When Sn₂GeTe₄ (C2/m) is calculated with DFT (r2SCAN), the bulk modulus is 37 GPa. When Mg₅PdCu₄ intermetallic (P4/mmm) is calculated with PET-OMat-S (machine-learned potential), the bulk modulus is 71 GPa. When Hf₄ZrS₄Se₆ (Cm) is calculated with PET-OMat-S+D3(BJ) (machine-learned potential), the bulk modulus is 40 GPa. We ran hybrid DFT (HSE06) on SrPd₂As₂P₂ (Immm) and found that its bulk modulus is 87 GPa. We ran PET-MAD-S 1.6+D3(BJ) (machine-learned potential) on Mg₂HgZnS₄ (magnesium mercury zinc sulfide) (P3m1) and found that its bulk modulus is 63 GPa. When Ti4MoWP4 (P4/m) is calculated with hybrid DFT (HSE06), the bulk modulus is 199 GPa. When ZnAlGaSe2S2 (P222) is calculated with DFT-PBEsol, the bulk modulus is 52 GPa. We ran DFT-PBEsol on Fe₇InC₂ (iron indium carbide) (Fm3̄m) and found that its bulk modulus is 245 GPa. We ran DFT-PBEsol on CoPdNi2 (P3m1) and found that its bulk modulus is 219 GPa. We ran PET-OMat-S (machine-learned potential) on Ti2Mn3PdCd2 (Fmmm) and found that its bulk modulus is 102 GPa. When TiMo₇N₈ (titanium molybdenum nitride) (P6̄m2) is calculated with PET-OMat-S (machine-learned potential), the bulk modulus is 336 GPa. When Ba2SO5 (C2) is calculated with MACE-MPA-0 (machine-learned potential) (remark: doubtful: the cell is unstable against strain in DFT), the bulk modulus is 52 GPa. We ran PET-OMat-S (machine-learned potential) on Ta₂MoFe intermetallic (Fm3̄m) and found that its bulk modulus is 220 GPa. We ran MACE-MPA-0 (machine-learned potential) on Y₅Ta₂O₁₂ (yttrium tantalum oxide) (C2/m) and found that its bulk modulus is 146 GPa. When Co₂Ga₃ intermetallic (P3̄m1) is calculated with DFT-PBEsol, the bulk modulus is 157 GPa. We ran DFT-PBEsol on Mg₃Zn₃S₄Se₂ (P3m1) and found that its bulk modulus is 62 GPa.